- Ga-doped SiGe (F-43m, 8.7×10²⁰ cm⁻³, 3.7% of Ge sites substituted), ordered alloy phase, periodic dopants in the neutral charge state, undoped r2SCAN lattice vectors, spin-orbit effects omitted: HSE06 on r2SCAN geometries (remark: not checked against measurements) EV(doped) − EV(undoped) with the host cores aligned 0.162 eV, Bloch character retained by the valence band edge 95 %, projection of the VBM state onto Ga 4.8 %, CBM shift upon doping, with host-core alignment 0.064 eV, unfolded spectral weight of the conduction band minimum 99 %, projection of the CBM state onto Ga 1.3 %
- diamond-cubic Si (Fd-3m) with 3.12% of its atoms replaced by Ga (1.5×10²¹ cm⁻³), periodic dopants in charge state q = 0, undoped lattice parameters from r2SCAN, w/o SOC: HSE06 on r2SCAN geometries (remark: not checked against measurements) EV(doped) − EV(undoped) with the host cores aligned 0.222 eV, Bloch character retained by the valence band edge 93 %, projection of the VBM state onto Ga 8.1 %, CBM shift upon doping, with host-core alignment 0.093 eV, unfolded spectral weight of the conduction band minimum 99 %, projection of the CBM state onto Ga 3.1 %
- Si (Fd-3m) with Pb on 1.56% of the Si sites (7.7×10²⁰ cm⁻³), periodic array of neutral dopants, at the undoped r2SCAN lattice, no spin-orbit coupling: LAK on r2SCAN geometries (remark: not checked against measurements) EV(doped) − EV(undoped) with the host cores aligned 0.081 eV, Bloch character retained by the valence band edge 93 %, projection of the VBM state onto Pb 6.0 %, CBM shift upon doping, with host-core alignment -0.009 eV, unfolded spectral weight of the conduction band minimum 95 %, projection of the CBM state onto Pb 2.6 %
- β-Ga2O3 (C2/m) with Sb on 8.33% of the Ga sites (3.2×10²¹ cm⁻³), periodic array of neutral dopants, site beside 6 O, at the undoped r2SCAN lattice, site symmetry m, no spin-orbit coupling: TASK on r2SCAN geometries (remark: not checked against measurements) EV(doped) − EV(undoped) with the host cores aligned -0.040 eV, Bloch character retained by the valence band edge 84 %, projection of the VBM state onto Sb 0.4 %
- thallium-doped germanium (Fd-3m) with a substitutional dopant concentration of 3.4×10²⁰ cm⁻³ (0.781 at.%), neutral dopants in a periodic supercell, undoped r2SCAN lattice parameters, without SOC, CBM taken at L: TASK on r2SCAN geometries (remark: not checked against measurements) EV(doped) − EV(undoped) with the host cores aligned 0.115 eV, Bloch character retained by the valence band edge 90 %, projection of the VBM state onto Tl 3.5 %, CBM shift upon doping, with host-core alignment 0.025 eV, unfolded spectral weight of the conduction band minimum 97 %, projection of the CBM state onto Tl 0.3 %
- aluminum-doped silicon (Fd-3m) with a substitutional dopant concentration of 2.3×10²⁰ cm⁻³ (0.463 at.%), periodic dopants in charge state q = 0, undoped lattice parameters from r2SCAN, w/o SOC: TASK on r2SCAN geometries (remark: not checked against measurements) EV(doped) − EV(undoped) with the host cores aligned 0.053 eV, Bloch character retained by the valence band edge 95 %, projection of the VBM state onto Al 1.4 %, CBM shift upon doping, with host-core alignment 0.017 eV, unfolded spectral weight of the conduction band minimum 99 %, projection of the CBM state onto Al 0.3 %
- Si3Ge in the P-4m2 structure with 6.25% substitution of Ge by N (7.5×10²⁰ cm⁻³), ordered alloy, periodic array of neutral dopants, at the undoped r2SCAN lattice, site symmetry m, no spin-orbit coupling: r²SCAN (remark: not checked against measurements; another form is close in energy, and other methods may prefer it) EV(doped) − EV(undoped) with the host cores aligned -0.062 eV, Bloch character retained by the valence band edge 85 %, projection of the VBM state onto N 2.2 %, spin splitting at the top of the valence band (E_minority − E_majority) -0.020 eV, CBM shift upon doping, with host-core alignment -0.006 eV, unfolded spectral weight of the conduction band minimum 69 %
- heavily doped InGaZnO4 (R3m) in which 3.1×10²¹ aluminum atoms per cm³ replace 25% of the gallium atoms, periodically doped crystal, Ga and Zn segregated by layer, neutral dopants, cell held at the pristine r2SCAN size and shape, no spin-orbit interaction: HSE06 on r2SCAN geometries (remark: not checked against measurements) EV(doped) − EV(undoped) with the host cores aligned -0.007 eV, Bloch character retained by the valence band edge 99 %, projection of the VBM state onto Al 0.1 %, CBM shift upon doping, with host-core alignment 0.118 eV, unfolded spectral weight of the conduction band minimum 99 %, projection of the CBM state onto Al 2.4 %
- InAs (space group F-43m) doped with Cd to 1.1×10²¹ cm⁻³ (6.25% substitution of In), neutral dopants in a periodic supercell, lattice constants fixed at the undoped r2SCAN+rVV10 values, without SOC: r²SCAN (remark: not checked against measurements) EV(doped) − EV(undoped) with the host cores aligned 0.111 eV, Bloch character retained by the valence band edge 97 %, projection of the VBM state onto Cd 3.1 %, CBM shift upon doping, with host-core alignment 0.128 eV, unfolded spectral weight of the conduction band minimum 98 %, projection of the CBM state onto Cd 2.4 %
- Ce-doped β-Ga2O3 (C2/m, 4.17% of Ga sites substituted, 1.6×10²¹ cm⁻³), uncharged dopants in a regular array, each next to 6 oxygen atoms, r2SCAN lattice as before doping, mirror-only site symmetry, SOC ignored: r²SCAN (remark: not checked against measurements; dopant states pin the Fermi level, so the carrier count is an estimate) EV(doped) − EV(undoped) with the host cores aligned -0.033 eV, Bloch character retained by the valence band edge 89 %, projection of the VBM state onto Ce 0.5 %, spin splitting at the top of the valence band (E_minority − E_majority) 0.000 eV, CBM shift upon doping, with host-core alignment 0.152 eV, unfolded spectral weight of the conduction band minimum 90 %
- Nb-doped 2H-MoSe2 (P63/mmc) with 3.12% of Mo sites substituted (5.0×10²⁰ cm⁻³), periodically doped bulk layered solid, neutral dopants, cell held at the pristine r2SCAN+rVV10 size and shape, no spin-orbit interaction: LAK on r2SCAN+rVV10 geometries (remark: not checked against measurements) EV(doped) − EV(undoped) with the host cores aligned 0.057 eV, Bloch character retained by the valence band edge 97 %, projection of the VBM state onto Nb 2.8 %, CBM shift upon doping, with host-core alignment 0.026 eV, unfolded spectral weight of the conduction band minimum 98 %, projection of the CBM state onto Nb 0.6 %
- Si3Ge in the P-4m2 structure with 2.08% substitution of Si by Sb (7.5×10²⁰ cm⁻³), ordered alloy, periodic array of neutral dopants, site beside 2 Si and 2 Ge, at the undoped r2SCAN lattice, site symmetry mm2, no spin-orbit coupling: TASK on r2SCAN geometries (remark: not checked against measurements; another form is close in energy, and other methods may prefer it) EV(doped) − EV(undoped) with the host cores aligned -0.046 eV, Bloch character retained by the valence band edge 99 %, projection of the VBM state onto Sb 2.7 %, CBM shift upon doping, with host-core alignment -0.076 eV, unfolded spectral weight of the conduction band minimum 99 %, projection of the CBM state onto Sb 3.3 %
- Ge (Fd-3m) with C on 3.12% of the Ge sites (1.4×10²¹ cm⁻³), periodic array of neutral dopants, at the undoped r2SCAN lattice, no spin-orbit coupling, conduction band edge taken at L: HSE06 on r2SCAN geometries (remark: not checked against measurements) EV(doped) − EV(undoped) with the host cores aligned -0.039 eV, Bloch character retained by the valence band edge 93 %, projection of the VBM state onto C 2.4 %, CBM shift upon doping, with host-core alignment -0.158 eV, unfolded spectral weight of the conduction band minimum 91 %, projection of the CBM state onto C 2.3 %
- Ge-doped GaAs (F-43m, 8.1×10²⁰ cm⁻³, 3.7% of Ga sites substituted), periodic dopants in charge state q = 0, undoped lattice parameters from r2SCAN, w/o SOC: HSE06 on r2SCAN geometries (remark: not checked against measurements) EV(doped) − EV(undoped) with the host cores aligned -0.048 eV, Bloch character retained by the valence band edge 99 %, projection of the VBM state onto Ge 0.6 %
- 4H-SiC (space group P6₃mc) in which N replaces 2.08% of the Si atoms (1.0×10²¹ cm⁻³), periodic supercell, dopant charge state q = 0, h site next to 4 C, undoped r2SCAN cell parameters, site point group 3m, SOC not included: HSE06 on r2SCAN geometries (remark: not checked against measurements; another form is close in energy, and other methods may prefer it) EV(doped) − EV(undoped) with the host cores aligned -0.015 eV, Bloch character retained by the valence band edge 97 %, projection of the VBM state onto N 0.3 %, spin splitting at the top of the valence band (E_minority − E_majority) 0.013 eV, CBM shift upon doping, with host-core alignment 0.060 eV, unfolded spectral weight of the conduction band minimum 96 %
- SnO2 (space group P42/mnm) with 1.04% of the O atoms replaced by F (5.7×10²⁰ cm⁻³), periodic dopants in charge state q = 0, undoped lattice parameters from r2SCAN, w/o SOC: TASK on r2SCAN geometries (remark: not checked against measurements) EV(doped) − EV(undoped) with the host cores aligned -0.020 eV, Bloch character retained by the valence band edge 97 %, projection of the VBM state onto F 0.0 %, CBM shift upon doping, with host-core alignment -0.064 eV, unfolded spectral weight of the conduction band minimum 99 %, projection of the CBM state onto F 0.2 %